DFT results

wurtzite GaN, nearest-neighbor Li_{i}–Fe_{Ga} pair, charge +1, spin 5/2, about Cs symmetry, nucleus: Ga with 4 N at 1.94 to 1.95 Å, 3.19 Å from the atom with the most spin, mean of 2 alike, the higher in isotropic coupling's size of 2 such
functional: HSE06
remark: the isotropic part lacks core polarization
gallium-69 hyperfine parameter along the principal axis of weakest coupling: 4.84 MHz
middle principal value of A(⁶⁹Ga) by magnitude: 5.63 MHz
⁶⁹Ga A-tensor eigenvalue of largest magnitude: 8.16 MHz

rutile SnO2 (P42/mnm), F on O's site next to Ga on Sn's site, charge +1, spin 1/2, about Cs symmetry, nucleus: Ga with 5 O at 1.89 to 2.18 Å, part of the defect, 2.18 Å from the atom with the most spin
functional: HSE06
remark: the isotropic part lacks core polarization
gallium-69 hyperfine parameter along the principal axis of weakest coupling: -31.8 MHz
middle principal value of A(⁶⁹Ga) by magnitude: -33.5 MHz
⁶⁹Ga A-tensor eigenvalue of largest magnitude: -35.4 MHz

β-Ga2O3, nearest-neighbor Li_{i}–N_{O} pair, charge +1, spin 1/2, on the O site with 3 Ga at a mean 1.87 Å, about C1 symmetry, nucleus: Ga with 3 O at 1.84 to 1.87 Å and 1 N at 1.89 Å, 1.89 Å from the atom with the most spin
functional: HSE06
remark: the isotropic part lacks core polarization
gallium-69 hyperfine parameter along the principal axis of weakest coupling: -118 MHz
middle principal value of A(⁶⁹Ga) by magnitude: -126 MHz
⁶⁹Ga A-tensor eigenvalue of largest magnitude: -128 MHz

zinc blende GaP (#216), nearest-neighbor Zn_{Ga}–O_{P} pair, charge -1, spin 1/2, about Cs symmetry, nucleus: Ga with 4 P at 2.35 to 2.37 Å, 3.92 Å from the atom with the most spin, mean of 2 alike
functional: HSE06
remark: this charge is never the stable one; the isotropic part lacks core polarization
gallium-69 hyperfine parameter along the principal axis of weakest coupling: 139 MHz
middle principal value of A(⁶⁹Ga) by magnitude: 141 MHz
⁶⁹Ga A-tensor eigenvalue of largest magnitude: 157 MHz

zinc-blende GaAs (F-43m), As on Ga's site next to interstitial H, charge 0, spin 1/2, about C3v symmetry, nucleus: Ga with 4 As at 2.45 Å, 6.08 Å from the atom with the most spin, mean of 3 alike
functional: HSE06
remark: this charge is never the stable one; rough, as it's sensitive to the k-mesh; the isotropic part lacks core polarization
gallium-69 hyperfine parameter along the principal axis of weakest coupling: 9.67 MHz
middle principal value of A(⁶⁹Ga) by magnitude: 9.80 MHz
⁶⁹Ga A-tensor eigenvalue of largest magnitude: 13.6 MHz

corundum (Al2O3), nearest-neighbor O_{i}–Ga_{Al} pair, charge +1, spin 1/2, about C1 symmetry, nucleus: Ga with 5 O at 1.82 to 2.07 Å, part of the defect, 2.5 Å from the atom with the most spin
functional: HSE06
remark: the isotropic part lacks core polarization
gallium-69 hyperfine parameter along the principal axis of weakest coupling: -9.73 MHz
middle principal value of A(⁶⁹Ga) by magnitude: -10.9 MHz
⁶⁹Ga A-tensor eigenvalue of largest magnitude: -12.5 MHz

ZnGaInO4 (#10), nearest-neighbor V_{In}–N_{O} pair, Ga and Zn ordered in rows, charge -1, spin 1/2, on the In site with 6 O at a mean 2.19 Å and the O site with 1 Ga and 3 In at a mean 2.15 Å, about C1 symmetry, nucleus: Ga with 4 O at 1.83 to 2.09 Å and 1 N at 2.00 Å, 2.0 Å from the atom with the most spin
functional: HSE06
remark: this charge is never the stable one; the isotropic part lacks core polarization
gallium-69 hyperfine parameter along the principal axis of weakest coupling: -71.4 MHz
middle principal value of A(⁶⁹Ga) by magnitude: -77.3 MHz
⁶⁹Ga A-tensor eigenvalue of largest magnitude: -79.9 MHz